DFT results

HSE06 predicts that monoclinic PbCdCu2S2Se2 (C2, monoclinic) (shear strain of +3.6% between the [010] and [100] directions) has an energy relative to the unstrained cell of 3.098 meV/atom and a shear stress of 1.152 GPa.